We ran DFT-r2SCAN on Y5Sn2Te5 (I4/mmm) and found that its volume per atom is 29.8 Å^3/atom.

We ran DFT-HSE06 on cubic Be3ZnSe4 (P-43m, #215) and found that its net magnetic moment μ is 0.00 μB/atom.

When hexagonal BiSb (P6_3mc, #186) is calculated with HSE06, on the structure from r2SCAN+rVV10, of the electrons alone, at long wavelengths, the birefringence at the HSE06 level is 1.007 and the index of refraction calculated with HSE06 is 3.292.

When tetragonal ZnNb2Zr3 (P4mm, #99) is calculated with DFT-r2SCAN, the formation enthalpy is -0.08 eV/atom.

We ran r2SCAN, static, by perturbation theory on monoclinic CuNa2AsS4 (Pc, #7) and found that its powder-averaged static SHG coefficient is 59.17 pm/V and its max. static d_eff (all polarizations parallel) is 101.04 pm/V.

We ran r2SCAN+U on K5Ni2O4F (I4/mmm) and found that its density ρ is 2.80 g/cm3 and its E_hull (compound itself excluded from the hull) is 4 meV per atom.

We ran r2SCAN+U on hexagonal NiBeO3 (P6_3/mmc, #194) and found that its volume per atom is 9.2 Å^3/atom.

We ran DFT-r2SCAN on Cd2AsP (P212121) and found that its formation enthalpy is -0.14 eV/atom.

When rhombohedral TaHf3C2N2 (R-3m, #166) is calculated with DFT-r2SCAN, the density ρ is 13.64 g/cm3, the E_coh is 7.91 eV/atom and the density of states at the Fermi energy is 0.26 per eV per atom.

When tetragonal WOBr4 (I4, #79) (temperature: 600, bands: hse06, carriers: holes, doping: 19) is calculated with perturbation theory (r2SCAN), the high-frequency dielectric constant used as input to AMSET is 5.1.

We ran DFT-r2SCAN on TlAl3Te5 (P21) and found that its phonon thermal conductivity κph in the direction where it is highest, from the Boltzmann equation with r2SCAN at room temperature is 0.49 W/m·K.

When Cu2CdGeTe4 (I-42m) is calculated with r2SCAN+rVV10 with independent particles and HSE06's gap, at long wavelengths, the IPA birefringence Δn(0) in the static limit is 0.203 and the static refractive index in the independent-particle approximation is 3.52.

We ran r2SCAN+rVV10 on a (001) slab of tetragonal Zn3MgSe4 (I-42m, #121) and found that its γ_surf is 0.69 J m⁻².

We ran r2SCAN+rVV10, from the optical spectrum on monoclinic Zr4Mg3N7 (C2/m, #12) and found that its intraband plasma frequency is 3.45 eV.

We ran DFT-r2SCAN on orthorhombic HfMg2B6 (Cmmm, #65) and found that its density ρ is 5.59 g/cm3, its E_hull (compound itself excluded from the hull) is 19 meV per atom, its E_coh is 5.68 eV/atom and its density of states at the Fermi energy is 0.16 per eV per atom.

We ran DFT-r2SCAN on a (113) slab of tetragonal Ag2Na4O (P4/nmm, #129) and found that its work function is 2.59 eV.